First-principles data

We ran DFT (r2SCAN) on Y₁₀Sn₄C₃ (I4/mmm) and found that its spectral reflectance R(λ) at 450 nm is 40 %, its spectral reflectance R(λ) at 550 nm is 44 %, its spectral reflectance R(λ) at 633 nm is 45 % and its spectral reflectance R(λ) at 650 nm is 45 %.
We ran DFT (r2SCAN) on Ni₂Ga (P3̄m1) and found that its spectral reflectance R(λ) at 450 nm is 46 %, its spectral reflectance R(λ) at 550 nm is 55 %, its spectral reflectance R(λ) at 633 nm is 60 % and its spectral reflectance R(λ) at 650 nm is 61 %.
We ran DFT (r2SCAN) on Ti₄Mo₃Pd (Pmmm) and found that its spectral reflectance R(λ) at 450 nm is 54 %, its spectral reflectance R(λ) at 550 nm is 57 %, its spectral reflectance R(λ) at 633 nm is 60 % and its spectral reflectance R(λ) at 650 nm is 60 %.
We ran DFT (r2SCAN) on NiRh₃Ga₄ (Fmmm) and found that its spectral reflectance R(λ) at 450 nm is 45 %, its spectral reflectance R(λ) at 550 nm is 45 %, its spectral reflectance R(λ) at 633 nm is 49 % and its spectral reflectance R(λ) at 650 nm is 50 %.
When YNi₂Cu₃ (P6/mmm) is calculated with DFT (r2SCAN), the spectral reflectance R(λ) at 450 nm is 60 %, the spectral reflectance R(λ) at 550 nm is 60 %, the spectral reflectance R(λ) at 633 nm is 57 % and the spectral reflectance R(λ) at 650 nm is 58 %.
When LiMg₃Zn (Cmcm) is calculated with DFT (r2SCAN), the spectral reflectance R(λ) at 450 nm is 82 %, the spectral reflectance R(λ) at 550 nm is 79 %, the spectral reflectance R(λ) at 633 nm is 77 % and the spectral reflectance R(λ) at 650 nm is 76 %.
When zirconium silicon selenide (P4/nmm) is calculated with DFT (r2SCAN), the spectral reflectance R(λ) at 450 nm is 40 %, the spectral reflectance R(λ) at 550 nm is 42 %, the spectral reflectance R(λ) at 633 nm is 39 % and the spectral reflectance R(λ) at 650 nm is 38 %.
We ran DFT (r2SCAN) on Mg6In2Ga (P-62m) and found that its spectral reflectance R(λ) at 450 nm is 81 %, its spectral reflectance R(λ) at 550 nm is 79 %, its spectral reflectance R(λ) at 633 nm is 77 % and its spectral reflectance R(λ) at 650 nm is 77 %.
We ran DFT (r2SCAN) on Sc₃IrIn₂ (Cmmm) and found that its spectral reflectance R(λ) at 450 nm is 47 %, its spectral reflectance R(λ) at 550 nm is 48 %, its spectral reflectance R(λ) at 633 nm is 50 % and its spectral reflectance R(λ) at 650 nm is 50 %.
We ran DFT (r2SCAN) on EuNbO₃ (Imma) and found that its spectral reflectance R(λ) at 450 nm is 4 %, its spectral reflectance R(λ) at 550 nm is 28 %, its spectral reflectance R(λ) at 633 nm is 42 % and its spectral reflectance R(λ) at 650 nm is 43 %.
When La₃CoBi (I4/mcm) is calculated with r2SCAN+rVV10, the spectral reflectance R(λ) at 450 nm is 47 %, the spectral reflectance R(λ) at 550 nm is 45 %, the spectral reflectance R(λ) at 633 nm is 41 % and the spectral reflectance R(λ) at 650 nm is 41 %.
We ran DFT (r2SCAN) on VNi2PdPt (P21/m) and found that its spectral reflectance R(λ) at 450 nm is 69 %, its spectral reflectance R(λ) at 550 nm is 70 %, its spectral reflectance R(λ) at 633 nm is 69 % and its spectral reflectance R(λ) at 650 nm is 69 %.